Ti5C2N3 [C2/m], (100) surface, 17.5 Å film by GGA-PBE -> mean NN distance 2.067 Å, vertical distance between the film's topmost and bottommost nuclei 16.36 Å, smallest interatomic separation 1.916 Å
D023 zirconium trialuminide [No. 139], (100) surface, 4.0 Å thick film by r2SCAN meta-GGA -> electron work function 3.96 eV; vs measured: ZrAl3 (phase not stated): work function = 3.31 eV (1400 K, approximate)
CoNi2Si6 [P-3m1], (11-20) surface, 5.7 Å film by SevenNet-l3i5 (machine-learned potential) -> specific surface energy 1.37 J/m^2
rhombohedral InGaP$_2$ [No. 166], (11$\bar{2}$0) surface, 7.6 Å thick film by GGA-PBE -> specific surface energy 0.43 J/m^2
monoclinic zinc tungsten oxide, (001) surface, 7.5 Å thick film by HSE06 hybrid DFT -> electron affinity (EA) 4.54 eV
InAlN2 [P3m1] by revPBE -> calculated maximum bandgap in the neighbourhood of the Fermi energy 0.783 eV, calculated energy of the lowest unoccupied state relative to the highest occupied state 0.783 eV; vs measured: Al0.5In0.5N (alloy, wurtzite, P63mc): optical gap = 2.56 eV (film, sputtered on sapphire, degenerate n-type 10^20-10^21 cm-3, Burstein-Moss shifted)
orthorhombic WMoC [No. 18], (001) surface, 6.0 Å thick film by GGA-PBEsol -> mean NN distance 2.065 Å, vertical distance between the film's topmost and bottommost nuclei 4.636 Å, smallest interatomic separation 2.034 Å
MgCdZn2O4 [Amm2] by r2SCAN meta-GGA -> heat of formation -1.77 eV per atom
Cs2Mg2Br3I3 [P-6m2], Al substituting for Mg, 1 in 6 by PET-OMat-S (machine-learned potential) -> substitutional energy 2.30 eV
GeSi3 [P3m1], (11-20) surface, 15.6 Å film, hydrogen-capped by PBE0@PBE -> calculated minimum vertical band gap 2.423 eV
ZrGeO4 [I41/a], (001) surface, 5.3 Å film by HSE06@PBE -> calculated minimum vertical band gap 5.812 eV
zinc-blende copper monoiodide, neutral F$_{i}$, in the copper-rich limit, using a cell of 32 atoms by DFT-LDA -> defect formation energy -2.52 eV
TaNb2W3C5 [Cm] by optB88-vdW -> average DOS within approximately ±0.4 eV of the Fermi level 0.411 states/eV per atom, ΔH$_{mix}$ relative to Nb$_3$W$_3$C$_5$ (Cm) and Ta$_3$W$_3$C$_5$ (Cm) -3.239 meV/atom
monoclinic SnPtS$_4$ [No. 12], ultrathin sheet, 2-layer by HSE06@PBE -> calculated minimum vertical band gap 2.377 eV
monoclinic InAlO$_3$ [No. 12], (100) surface, 12.6 Å thick film by GGA-PBE -> electron affinity (EA) 4.06 eV
rhombohedral BiSbTe$_3$ [No. 160], ultrathin sheet, 1L nanosheet by HSE06 hybrid DFT -> calculated minimum vertical band gap 1.383 eV